At the r2SCAN+rVV10 level, the band of the bend of OH bonded to Hf and Si (one mode per cell) at the reacting site before the step O-HfCl3* + MeNH2 → O-HfCl2(NHMe)* + HCl (earlier: HfCl4 binds at O-H and loses Cl as HCl) on low-cristobalite SiO2(101) (single-silanol coverage: 4.9 nm⁻²) (1.6 nm² per periodic cell) (remark: not checked against measurements) shows an infrared intensity (per cell, field normal to the surface) of 140 km/mol. At the PBEsol level, the band of the antisymmetric Si-N stretch of NH bonded to two Si (one mode per cell) at the reacting site before the step Ru(dmbd)(CO)3 → Ru(dmbd)(CO)2* + CO (dmbd = 2,3-dimethylbutadiene) on β-Si3N4(0001) (NH2: 6.0 nm⁻², NH: 6.0 nm⁻²) (1.5 nm² per periodic cell) (remark: not checked against measurements; less sure, as it couples to atoms that were held; rough, from few k-points) shows an infrared intensity (per cell, summed over both in-plane directions) of 420 km/mol. According to PBEsol, the band of the bend of SiH bonded to three Si (6 modes per cell) at the reacting site after the step Si-H* + Mo(NtBu)2(NMe2)2 → Si-Mo(NtBu)2(NMe2)* + HNMe2 on H-passivated Si(100)-2×1 surface made up of H–Si–Si–H dimers (1.2 nm² per periodic cell) (remark: not checked against measurements; the product may have lower forms) has an infrared intensity (per cell, field normal to the surface) of 0.8 km/mol. At the r2SCAN+rVV10 level, the band of the O-H stretch of hydrogen-bonded OH bonded to Hf and In (one mode per cell) at the reacting site before the step O-H* + O-HfCl3* → (O)2HfCl2* + HCl (earlier: HfCl4 binds at O-H and loses Cl as HCl) on amorphous InGaZnO4 surface with 6.9 OH groups per nm² (1.2 nm² per periodic cell) (remark: not checked against measurements; one small patch, and a learned potential made the glass) shows an infrared intensity (per cell, field normal to the surface) of 260 km/mol. According to PBEsol, the band of the antisymmetric deformation of CH3 bonded to N (the higher in wavenumber of 2 such; 2 modes per cell) at the reacting site before the step NMe2* → NMe* + CH3* (earlier: NMe2 is adsorbed alone) on Mo(110) with no preadsorbed species (1.1 nm² per periodic cell) (remark: not checked against measurements) has an infrared intensity (per cell, field normal to the surface) of 9.3 km/mol.